An In atom (bonded to 5 O; to 6 O without the defect; 3.55 Å from the defect) at an O vacancy holding two H (charge 0; as two H on metals; the missing O was bonded to 2 Ga and 1 Zn; nearest metals Ga at 1.7 Å, Ga at 1.9 Å, Zn at 3.4 Å, In at 3.9 Å and Ga at 4.1 Å) in amorphous InGaZnO4 of low density (5.24 g/cm³) was studied in DFT-r2SCAN (remark: not checked against measurements; a learned potential made the glass; with the core hole its sign may differ), where its initial-state contribution to the In 1s binding energy shift from the average over In atoms in the defect-free film equals 0.45 eV and its initial-state In 1s core-level binding energy shift relative to the same atom in the defect-free structure equals -0.06 eV.

Within DFT-PBEsol, polar orthorhombic (Pca21) HfO2 with Ca on 3.12% of the cation sites and compensating vacancies on 1.56% of the O sites ((111) film at 0% biaxial strain, one quasi-random Hf31CaO63 cell) (remark: not checked against measurements) is found to have an orientationally averaged static dielectric constant, clamped cell of 22.2, a low-frequency dielectric constant along the growth direction at constant strain of 22.6, an average high-frequency dielectric constant ε∞ of 5.07, a long-axis (a) static dielectric constant, strain-clamped of 19.9, a clamped static relative permittivity along b of 24.0 and an εc at fixed strain (static, polar axis) of 22.7.

Within r2SCAN+rVV10, the reaction O-H* + SiMe3(NMe2) → O-SiMe3* + HNMe2 (first ligand exchange) on hydroxylated monoclinic HfO2(-111), with 2.3 terminal OH, 2.3 bridging OH and 2.3 H2O per nm² (simulation cell of area 1.31 nm²) (remark: not checked against measurements; includes a rearrangement after desorption; the by-product is still bonded) is found to have a ΔE_des (gaseous product) of -0.24 eV.

An O atom (bonded to C, and to Al of the surface; one of 2 alike) of intact adsorbed CO2 on clean (0001)-oriented α-Al₂O₃ surface (θ = 0.73 nm⁻²) was studied in PBEsol ΔSCF on r2SCAN+rVV10 geometries (remark: not checked against measurements), where its O 1s core-electron binding energy shift (ΔCEBE) relative to O bound to C in an isolated CO₂ molecule equals -3.19 eV.

the elementary step CN_ads → C_ads + N_ads at the Al-terminated Al₃Ti(110) surface was studied in harmonic transition-state theory on optB88-vdW//rev-vdW-DF2 (remark: the same calculation in rev-vdW-DF2 missed its lab check on barriers), where its log₁₀ of the forward rate constant kf (s⁻¹) at 200 °C equals 3.5, its log₁₀ of the forward rate constant kf (s⁻¹) at 300 °C equals 5.2, its log₁₀ of the forward rate constant kf (s⁻¹) at 400 °C equals 6.4 and its log10 of the reverse reaction rate per site in s⁻¹ at unit coverages and 300 °C equals 0.9.

Beryllium replacing silicon (BeSi) in 3C-SiC (charge state -1, 1 unpaired electron, free-carrier scattering neglected, defect concentration 1 × 10²⁰ cm⁻³) was studied in PBEsol (partly with r2SCAN force constants) + T-matrix and Boltzmann transport (remark: the same calculation in r2SCAN missed its lab check on dopants that give free carriers; leaves out scattering by the defect's spin or reorientation; may not be converged in the phonon mesh; from a small supercell, whose images affect the defect strongly; sensitive to a small gap between the defect's levels), where its LTC at 300 K with the defect modelled solely by its mass difference ΔM equals 396 W m-1 K-1.

the gas-phase reaction Li(triaz) → Li + triaz (triaz: 1,3-diisopropyltriazenido) was studied in a collision-limit estimate on PBE0-D3(BJ) (remark: not checked against measurements), where its log10 of the upper-bound first-order rate constant (s⁻¹) in the high-pressure limit at 200 °C equals -20.6, its log10 of the upper-bound first-order rate constant (s⁻¹) in the high-pressure limit at 300 °C equals -14.0 and its log10 of the upper-bound first-order rate constant (s⁻¹) in the high-pressure limit at 400 °C equals -9.4.

Within DFT-PBEsol, Ag-substituted Ir(111) with 25% Ag in the first atomic layer (remark: the added element's arrangement is assumed) is found to have a work function Φ of 5.4 eV.

atomic O adsorbed on fluorinated rutile GeO2(110), with 5.6 terminal F and 5.6 bridging F per nm² (θ = 0.93 nm⁻²) was studied in r2SCAN+rVV10, where its shortest bond from adsorbate O to surface Ge equals 1.77 angstrom and its shortest O(ads)–O(surf) bond equals 1.44 angstrom.

Within r2SCAN-D4//ωB97X-D3(BJ), the gas-phase addition pathway from VOCl₃ + BH₃ to VH(BH₂O)Cl₃ (remark: not checked against measurements; one step's saddle wasn't found in DFT) is found to have a 298 K enthalpy of the transition structure for elementary step 2 of 2 on the singlet PES relative to infinitely separated reactants of -8.6 kJ mol⁻¹.

Within rev-vdW-DF2, the loss of one H atom from adsorbed H₂O to the Ni/Si-terminated NiSi(111) surface, leaving OH* and H* (remark: not checked against measurements) is found to have a ΔE of reaction with adsorbates at infinite separation of -1.40 eV.

Within r2SCAN+rVV10, the reaction H* → H(g) (desorption of a radical) at a surface N atom on H-covered GaN(000-1) (H on three top atoms in four, 1.05 nm² cell) is found to have a length of the N-H bond before it breaks of 1.02 Å.

A Cl atom (in Cl2HHf; bonded to Hf; one of 2 alike) of the adsorbed product of the step O-HfCl3* + H2 → O-HfHCl2* + HCl (earlier: HfCl4 binds at O-H and loses Cl as HCl) on silanol-terminated SiO₂ (α-cristobalite, (101) face) with 4.9 single ≡Si–OH sites per nm² (θ = 0.61 nm⁻²) was studied in PBEsol ΔSCF on r2SCAN+rVV10 geometries (remark: its lab check passed, but had no case like this; the product may have lower forms), where its Cl 2p3/2 binding energy (referenced to the vacuum level of the adsorbate-free surface, calibrated to one measured line) equals 204.66 eV.

Heusler MgNi₂In (#225) was studied in RPBE (remark: not checked against measurements), where its squared Drude plasma energy equals 39.3 eV².

a free-standing (010) film of 6 cation layers cut from polar orthorhombic (Pca21) Hf0.5Zr0.5O2 (polar axis c, Hf and Zr in alternate planes, in-plane lattice relaxed, with areas as cut, bare) was studied in HSE06 on r2SCAN+rVV10 geometries (remark: not checked against measurements; the k-mesh can miss a band edge), where its average ionization potential of the two surfaces equals 8.17 eV, its average electron affinity (EA) of the top and bottom surfaces equals 2.95 eV and its computed bandgap energy (counting any surface states) equals 5.2 eV.

the reactant complex of the gas-phase ligand exchange Ti(N(CH3)2)2Cl2 + AlH3 → TiH(N(CH3)2)Cl2 + AlH2(N(CH3)2) (singlet state) was studied in ωB97X-D3(BJ), where its S_rel (298 K, 1 bar, separated reactants as zero) equals -163.4 J/(mol K), its additional inter-reactant Ti–Al bond distance equals 2.95 angstrom, its Ti–Al Mayer BO (additional inter-reactant bond) equals 0.20, its additional inter-reactant Cl–Al bond distance equals 2.24 angstrom, its Cl–Al Mayer BO (additional inter-reactant bond) equals 0.69 and its q_Hirshfeld (first reactant fragment) equals 0.11 e.